BiSb3Se2Te4 in P1, bromine atom occupying a selenium lattice site (site 2 of 2), 1 in 6 by PBE+D3 → calculated HOMO-LUMO energy gap ΔE_HL 0.000 eV
CeRhAs in Pnma, (010) surface, 4.3 Å film by LDA → γ_surf 1.45 J/m²
AuCuSn2 in P-3m1 by optB88-vdW (remark: doubtful: it includes the strain energy of another functional's geometry) → ΔH_f 0.01 eV atom⁻¹
CoNiO2 in R-3m by PBE → calculated electronic band gap 0.00 eV
2H-WTe2 in P6_3/mmc, sheet, 1 layer by optB88-vdW → CBM depth below vacuum 3.85 eV
antiperovskite TlY3C in Pm-3m, neutral antisite yttrium on the thallium sublattice, 40-atom cell by PBEsol → calculated HOMO-LUMO energy gap ΔE_HL 0.000 eV
rock-salt ZrN in Fm-3m, (001) surface, 13.7 Å film by r²SCAN → γ_surf 1.55 J/m²
zinc-blende InAs in F-43m, neutral As vacancy, 32-atom cell, In-rich by PBEsol → E_f 2.20 eV
trigonal Te, (10-11) surface, 14.8 Å film by LAK (remark: doubtful: it includes the strain energy of another functional's geometry) → γ_surf 0.20 J/m²
Al6P5As in Pmm2 by HSE06@PBE → calculated electronic band gap 2.08 eV
Fe3Bi3S8 in R-3m by PBE → ΔH_f -0.19 eV atom⁻¹
LiNH2O3 in P21/c, sheet, 2 layers by optB88-vdW (remark: doubtful) → direction-averaged hole mass m_h (harmonic mean) 3.829 m₀